Computed values

Si2H6* dissociation to 2 SiH3* on the Mo(110) surface covered with 1.7 (CH3)3CN per nm², simulation cell of 1.75 nm² in the surface plane; harmonic transition-state theory on r²SCAN+rVV10//rev-vdW-DF2 (remark: the same calculation in rev-vdW-DF2 missed its lab check on clean surfaces' barriers; an adsorbed state may be short-lived; the path may rise further; only an estimate, as no saddle converged; further bonds break past the saddle); log10 of the backward rate constant in s⁻¹ (300 °C, per site at unit coverages): -31.7
breaking of the Hf-O bond in a cluster model of HfO2, HfF3-OHf(OH)3, on reaction with HF in the aqueous phase, microsolvated by 3 additional H2O, etchant at 1 M, associative route (new group binds the metal first), not the lowest identified; PBE0-D3(BJ)/SMD//B3LYP-D4 (remark: this method missed its lab check; the metal has fewer neighbors than in many solids, so may react far more easily than its film; the metal may hold too few waters; ωB97M-V's barriers on metals are below measured ones; forms with a further bridge, which can be much lower, were left out); Gibbs energy barrier at 25 °C (largest rise from the reactants or any minimum reached first): 58.2 kJ/mol
zinc blende indium monophosphide, complex formed by phosphorus on the indium site and a magnesium-for-indium substitution, charge +1, Cs symmetry, local vibrational mode: the 3rd highest of 12 found about its light atoms; r2SCAN (remark: further local modes may be missing); isotope shift of the harmonic wavenumber (²⁶Mg in place of ²⁴Mg at the defect's Mg): -6.7 cm-1
Nb(t-C4H9)Cl4(g) + e⁻ → NbCl4(g) + t-C4H9⁻(g); B2GP-PLYP-D3(BJ)//ωB97X-D3(BJ) (remark: not checked against measurements); thermochemical threshold energy at 0 K: 1.54 eV
alpha-TeO2 (P41212), Ag on Te's site; HSE06; zero phonon line (electron capture at charge -2): 2.28 eV; relaxation energy (electron capture at charge -2): 1.15 eV; mean phonon energy (electron capture at charge -2): 54 meV; classical barrier to nonradiative capture (electron capture at charge -2): 0.28 eV; emission peak if radiative (electron capture at charge -2): 1.13 eV; emission width at 300 K (electron capture at charge -2): 0.66 eV
h-BN (P63/mmc), O on N's site next to Si on B's site, at the measured lattice, charge +1, spin 1/2, about Cs symmetry, nucleus: B with 3 N at 1.42 to 1.47 Å, 2.65 Å from the atom with the most spin, mean of 2 alike; r²SCAN on HSE06 geometries; quadrupole coupling eQVzz/h of ¹¹B: 3.72 MHz; net spin on the atom (in its Voronoi cell): 0.005 electrons
missing O atom with added H near the Al2O3-on-As-terminated-In0.5Ga0.5As(001) interface, a-Al2O3, 1.8 Å from interface 1 = upper As-terminated In0.5Ga0.5As(001) surface in contact with Al2O3; HSE06 (remark: one site in one model; the carrier is trapped on other atoms nearby; not checked against measurements); binding energy (positive if bound) relative to a free H atom (charge +1 before and after): 3.32 eV
the aqueous conversion of [WO2(C3H2O4)2]²⁻ (octahedral, singlet, ligand bound by 4 carboxyl O) to [WO2(C3H2O4)(C3H3O4)(OH)]²⁻ (octahedral, singlet, ligand bound by 3 carboxyl O, protonated at carboxyl O), balanced by liquid water; ligand, in any protonation state: malonate; ωB97M-V/SMD//B3LYP-D4 with 12 explicit outer waters and a learned potential's vibrations (remark: not checked against measurements; unsure by about 10 kJ/mol); standard Gibbs energy change at 25 °C: 15.0 kJ/mol
tetragonal TaAl3 (tantalum trialuminide) (I4/mmm), D0₂₂, ideal shear in the (110)[1-10] system, relaxed (other stresses zero); RPBE; true shear stress (at 1.4% shear strain): 1.04 GPa; true shear stress (at 3.5% shear strain): 2.59 GPa; true shear stress (at 7% shear strain): 5.08 GPa; true shear stress (at 10.5% shear strain): 7.23 GPa; true shear stress (at 14% shear strain): 8.82 GPa
GaF3(01-12) (5-fold-coordinated site), ligand transfer F* + GeCl4 → Cl* + GeFCl3, which hands Cl to a top Ga atom (originally bonded to 5 F), lateral cell area of 2.01 nm²; RPBE//r²SCAN+rVV10 (remark: not checked against measurements; the ligand ends on another atom); reaction energy (from the most strongly bound state found to the separated products): 0.10 eV
bare C54-phase TiSi2(001), surface Ti atom (bonded to H and 8 Si, and to C of the adsorbate; level with the adsorbate-free surface's top heavy atom) beside intact adsorbed dicobalt hexacarbonyl tert-butylacetylene, θ = 0.64 nm⁻²; RPBE ΔSCF on r²SCAN+rVV10 geometries (remark: its lab check passed, but had no case like this; the thin slab distorts; the surface is metastable, as it has a lower form; partly dissociated, with a bond stretched by over 18%; its calibration, in a metal, may not carry over); core-level Ti 2p3/2 binding energy (from the Fermi level, calibrated to one measured line): 453.77 eV
third transition state in the aqueous cleavage of the Si-Si bond of Si(OH)-Si at a corner of a ten-atom cage cut from silicon and capped with H, as on a (111) face (a cluster model of silicon) by NH2O⁻, 3 further explicit waters, etchant at 1 mol/L, associative path; at this point: H transfer; ωB97M-V/SMD//B3LYP-D4; intrinsic atomic orbital charge on the central Si: 1.06 e; intrinsic atomic orbital charge on the leaving Si: -0.12 e
diamond(111) with one H on each top C atom, etch step (*C)3CH + NF2(g) → (*C)3C• + NHF2(g) (NF2• taking H), periodic slab with a lateral area of 0.88 nm²; HSE06-D3(BJ)//r²SCAN+rVV10 (remark: not checked against measurements); reaction energy (from the separated reactants to the separated products): 1.14 eV; reaction energy (from the separated reactants to the adsorbed products, before desorption): 0.76 eV; desorption energy of the gaseous product: 0.38 eV
a-InGaO (In:Ga = 1:1), O atom (bonded to 1 In and 2 Ga; 3.61 Å from the defect) at an O vacancy holding one H (charge +1; as H on metal; the missing O was bonded to 1 In and 2 Ga; nearest metals Ga at 1.9 Å, In at 2.2 Å, Ga at 2.4 Å, Ga at 2.9 Å and Ga at 3.5 Å); HSE06 on r²SCAN geometries (remark: such values missed their lab check; a learned potential made the glass); quadrupole coupling C_Q of ¹⁷O: 5.25 MHz
oxygen vacancy in amorphous In–Ga–Zn–O (In:Ga:Zn = 1:3:6), 154-atom model no. 3; HISS + transition-state theory with r²SCAN prefactors (remark: a learned potential made the glass; not checked against measurements); log10 of the defect's diffusivity in cm²/s (at 100 °C, Fermi level at the conduction band minimum, with trapping at charge 0): -32.5; log10 of the defect's diffusivity in cm²/s (at 200 °C, Fermi level at the conduction band minimum, with trapping at charge 0): -25.5; log10 of the defect's diffusivity in cm²/s (at 300 °C, Fermi level at the conduction band minimum, with trapping at charge 0): -20.9
the gas-phase ligand exchange Si(OCH3)4 + SiH3N(CH3)2 → Si(N(CH3)2)(OCH3)3 + SiH3OCH3; r²SCAN-D4//ωB97X-D3(BJ) (remark: not checked against measurements); transition-state enthalpy at 298 K (relative to the separated reactants, singlet path, step 1 of 2): 38.3 kJ/mol